Simulation summary

* PdLi2I6 (No. 162), ultrathin sheet, layer count 1: rev-vdW-DF2 ionization potential 6.3 eV
* La3Pd4Zn4 (C2/m), Pt substituting for Pd (next to 3 La and 6 Zn), 1 in 12: GGA-PBEsol substitution energy -0.4 eV
* UNi4Pt (R3m): r²SCAN bulk modulus 206 GPa
* Li2BaCd2SiGe (C2/m): GGA-PBEsol mean distance from Ge to its 10 nearest neighbours 3.006 Å, mean distance from Si to its 10 nearest neighbours 2.985 Å
* ZnLi4N2 (No. 166): HSE calculated band gap 2.1 eV
* SnLaMg2Ge (No. 107): r²SCAN density of states within about 0.2 eV of the Fermi level 0.446 states/eV per atom, shear modulus (Hill average) 26.35 GPa, Young's modulus (Hill average) 68.67 GPa, elastic constant C11 106.4 GPa, elastic constant C12 31.50 GPa, elastic constant C13 39.65 GPa
* AlPtW (No. 119), aluminum-site cadmium (Cd_Al) (next to 6 Pt and 6 W), 1/8 substitution: HSEsol density of states within about 0.4 eV of the Fermi level 0.370 states/eV per atom
* Bi2Sb4STe8 (No. 1), bismuth-site arsenic (As_Bi) (next to 2 S and 4 Te), 1/4 substitution: LDA (remark: doubtful: it includes the strain energy of another functional's geometry) substitution energy 0.8 eV
* Ni8InSn2 (Immm): r²SCAN density of states within about 0.4 eV of the Fermi level 0.885 states/eV per atom
* MgHg4STe4 (Imm2), (100) surface, 9.1 Å film: mBEEF electron affinity 4.8 eV
* SiGe (No. 69), (010) slab, 14.3 Å layer with hydrogen surface passivation: HSE calculated smallest direct gap 1.092 eV
* NaFrH2 (No. 129), neutral hydrogen self-interstitial (H_i), 32 atoms per supercell: PBEsol+SOC (remark: doubtful: differences from other cells or methods may come from unequal k-meshes, smearings or other settings) largest spin moment on one atom 0.248 μB
* MnCu2GeS4 (No. 121): r²SCAN lattice constant a 5.390 Å, lattice constant c 10.46 Å
* Ru4NbHf5 (No. 123): PET-OMAD-S (machine-learned potential) bulk modulus 171 GPa
* Mo3V (No. 225), (110) slab, thickness t = 6.5 Å: r²SCAN work function 4.8 eV
* TiZrBa2O6 (No. 225), neutral antisite barium on the titanium sublattice (Ba_Ti), 40-atom host supercell, chemical potentials taken from the elemental phases: r2SCAN+SOC (remark: doubtful: it includes the strain energy of another functional's geometry) formation energy 10.5 eV